First-principles data

Compound & Symmetry & Theory & Bulk modulus [GPa] \\
\hline
MnRhSi & Pnma & DFT (r2SCAN) & 156 \\
TbCo4B4 & P42/nmc & DFT-PBE & 232 \\
CsUO$_{3}$Cl & P2$_{1}$/m & DFT (r2SCAN) & 25 \\
Lu$_{2}$MgSe$_{4}$ & C2/m & r2SCAN+rVV10 & 54 \\